First-principles data

When a (1 0 0) slab of Al4Ag2Ni (space group I4mm, #107) (5.7 Å film) is calculated with r²SCAN, the theoretical energy gap is 0.00 eV.
When Ga3AlTe10 (space group P1, #1) is calculated with rVV10 (remark: doubtful: it relaxed to a cell whose proportions differ from the given one's by over 8%), the theoretical energy gap is 0.42 eV.
We ran HISS on a sheet of Hf2Zr2SnS10 (space group C2/m) (2 layers) and found that its theoretical energy gap is 2.15 eV.
When Pd3S2 (space group R32, #155) is calculated with HSE06, the theoretical energy gap is 0.00 eV.
When a (1 1 0) slab of GaCoMn (space group I4mm, #107) (4.2 Å film) is calculated with HSEsol, the theoretical energy gap is 0.00 eV.
We ran HSE06 on a (0 0 1) slab of BiPdCuSe3 (space group P212121, #19) (20.0 Å film) and found that its theoretical energy gap is 1.34 eV.
When a (1 1 0) slab of Zn3Zr2Hf (space group P4/mmm, #123) (9.3 Å film) is calculated with HSE06, the theoretical energy gap is 0.00 eV.
When the (11-20) surface of Y2HfN3 (space group P-3m1) (10.0 Å film) is calculated with HSE06, the theoretical energy gap is 0.00 eV.
When a (1 0 0) slab of SnZn2SiAs4 (space group I-42m, #121) (11.4 Å film) is calculated with HSE06, the theoretical energy gap is 1.05 eV.
When a (0 1 0) slab of IrBa3O6 (space group C2/m, #12) (12.0 Å film) is calculated with HISS (remark: not the ground state), the theoretical energy gap is 2.45 eV.
When Si5C3 (space group P3m1) is calculated with HSE06, the theoretical energy gap is 0.00 eV.
We ran LDA on a (1 0 0) slab of NpAsTe (space group P4/nmm, #129) (10.1 Å film) and found that its theoretical energy gap is 0.00 eV.
When K2SCl4Br2 (space group I4/m, #87) is calculated with MS1, the theoretical energy gap is 2.08 eV.
We ran r²SCAN on a (1 0 0) slab of AlGa4P4As (space group I-4m2, #119) (7.8 Å film) and found that its theoretical energy gap is 1.43 eV.
When a (1 0 0) slab of ZrYGe (space group P4/nmm, #129) (16.5 Å film) is calculated with HSE06, the theoretical energy gap is 0.00 eV.
When a (1 1 0) slab of MoV (space group Pm-3m, #221) (8.6 Å film) is calculated with LDA (VWN), the theoretical energy gap is 0.00 eV.